Simulation summary

* PbW4La2SiGe2C2 (space group I4mm): hybrid DFT (HSE06) density of states within about 0.4 eV of the Fermi level 0.325 states/eV per atom, shear modulus (Hill average) 103.2 GPa, Young's modulus (Hill average) 257.4 GPa, elastic constant C11 351.1 GPa, elastic constant C12 123.4 GPa, elastic constant C13 90.55 GPa
* Cd3Mg2Se3Te2 (space group R3m), uniaxially strained by -3.6% along [0001]: hybrid DFT (HSE06) lowest optical phonon at the zone centre (negative if imaginary) 23.35 cm⁻¹
* CuPb2O2F2 (space group I4/mmm): r2SCAN+rVV10 computed band gap 0.0 eV
* Cd4Mg2SeTe5 (space group P3m1): DFT-PBEsol elastic constant C33 65.43 GPa, elastic constant C44 11.68 GPa, Poisson's ratio (Hill average) 0.352, longitudinal speed of sound in a polycrystal 3.393 km/s, transverse speed of sound in a polycrystal 1.619 km/s, elastic Debye temperature 169.3 K
* OsV2 (space group P-3m1): hybrid DFT (HSE06) computed band gap 0.0 eV
* FeHf5S6 (space group P-31m): AM05 (remark: not the ground state) net magnetic moment 0.3 μB per atom
* In3AlAs3Bi (space group R3m): MS0 formation energy -0.2 eV per atom
* In3AlP2Sb2 (space group Cm): hybrid DFT (HSE06) mean distance from Al to its 4 nearest neighbours 2.510 Å, mean distance from In to its 4 nearest neighbours 2.699 Å
* Ir2CuPt (space group Fm-3m): DFT-PBEsol density of states within about 0.2 eV of the Fermi level 1.185 states/eV per atom, mean Fermi velocity 2.411 10⁵ m/s
* Nb2Ti3Mn (space group R-3m): DFT-PBEsol computed band gap 0.0 eV
* IrZrLiSi (space group F-43m): MS2 volume 15 Å³ per atom
* Cu4NiRh2 (space group I4/mmm): SevenNet-0 (machine-learned potential) (remark: doubtful: it relaxed to a cell whose proportions differ from the given one's by over 8%) elastic constant C11 137.0 GPa, elastic constant C12 162.9 GPa, elastic constant C13 143.6 GPa, elastic constant C33 217.4 GPa, elastic constant C44 86.76 GPa